First-principles data

Ga2Al2NSb3 (space group C2) was studied in PBEsol, where its enthalpy of formation equals -0.18 eV/atom.
Within rev-vdW-DF2, Sb2S7 (space group P-1) is found to have an enthalpy of formation of -0.07 eV/atom.
Cu3VO4 (space group I-42m) was studied in r2SCAN, where its enthalpy of formation equals -1.38 eV/atom.
Cd<sub>4</sub>Mg<sub>3</sub>S<sub>6</sub>Se (space group R3m, No. 160) was studied in PET-OMat-S+D3(BJ) (machine-learned potential), where its enthalpy of formation equals -1.00 eV/atom.
SrRhPdO6 (space group P312) was studied in r2SCAN, where its enthalpy of formation equals -1.21 eV/atom.
Ti<sub>2</sub>FeN (space group R-3m, No. 166) was studied in LDA, where its enthalpy of formation equals -1.28 eV/atom.
AgInSe<sub>2</sub> (space group Ama2, No. 40) was studied in OFR2 (remark: doubtful: it includes the strain energy of another functional's geometry), where its enthalpy of formation equals -0.42 eV/atom. Measurements on AgInSe2 (I-42d) find a formation enthalpy of -241.8 kJ/mol.
Within SevenNet-l3i5+D3(BJ) (machine-learned potential), InSnTe (space group R-3m) is found to have an enthalpy of formation of -0.20 eV/atom.
Fr4CaP2 (space group R-3m) was studied in PBEsol, where its enthalpy of formation equals -0.20 eV/atom.
Cd<sub>3</sub>BeSeTe<sub>3</sub> (space group P3m1, No. 156) was studied in PBEsol+D3(BJ) (remark: doubtful: it includes the strain energy of another functional's geometry), where its enthalpy of formation equals -0.25 eV/atom.
GeSnC (space group I4<sub>1</sub>md, No. 109) was studied in r2SCAN, where its enthalpy of formation equals 0.79 eV/atom.
AgAu<sub>4</sub>Sn (space group F-43m, No. 216) was studied in HSE06 (remark: doubtful: it includes the strain energy of another functional's geometry), where its enthalpy of formation equals 0.04 eV/atom.
Within optB86b-vdW, Ta<sub>3</sub>Hf<sub>2</sub>W<sub>3</sub> (space group Immm, No. 71) (remark: doubtful: it includes the strain energy of another functional's geometry) is found to have an enthalpy of formation of 0.04 eV/atom.
Within TM, Au<sub>5</sub>Zn (space group P-62m, No. 189) is found to have an enthalpy of formation of -0.07 eV/atom.
Zr<sub>3</sub>Ga<sub>5</sub> (space group Pmmm, No. 47) was studied in r2SCAN, where its enthalpy of formation equals -0.59 eV/atom.
Sn<sub>6</sub>C<sub>5</sub>Si<sub>5</sub> (space group P3m1, No. 156) was studied in MACE-MPA-0 (machine-learned potential), where its enthalpy of formation equals 0.59 eV/atom.
Within HSE06, Sc3Ni2Cd (space group P4/mmm) is found to have an enthalpy of formation of -0.45 eV/atom.
Within PBEsol, YNi<sub>4</sub>InAl<sub>2</sub> (space group R-3m, No. 166) is found to have an enthalpy of formation of -0.40 eV/atom.
Within r2SCAN, MnFe<sub>8</sub>Pt<sub>2</sub>Pd (space group Amm2, No. 38) (remark: not the ground state) is found to have an enthalpy of formation of -0.12 eV/atom.
Tl<sub>2</sub>Mn<sub>3</sub>Se<sub>4</sub> (space group Fmmm, No. 69) was studied in LDA (remark: not the ground state; doubtful: it includes the strain energy of another functional's geometry), where its enthalpy of formation equals -0.14 eV/atom.
Within TM, Pb3Zn2S5 (space group R3m) (remark: doubtful: it includes the strain energy of another functional's geometry) is found to have an enthalpy of formation of -0.58 eV/atom.
Within mBEEF, VPt4Si5 (space group P3m1) (remark: doubtful: it includes the strain energy of another functional's geometry) is found to have an enthalpy of formation of -0.51 eV/atom.
CsSrSb (space group P6<sub>3</sub>/mmc, No. 194) was studied in SCAN+rVV10, where its enthalpy of formation equals -0.83 eV/atom.
Within HSE06+D3(BJ), C<sub>42</sub>H<sub>24</sub>N<sub>16</sub>O<sub>2</sub> (space group P-1, No. 2) (remark: doubtful: the cell isn't fully relaxed) is found to have an enthalpy of formation of 0.11 eV/atom.